crystal  system  method  displacement of Ir from the lattice site [Å]
zincblende Ge0.5Si0.5  Ir_Si defect, ordered model, q = +1  r2SCAN  0.00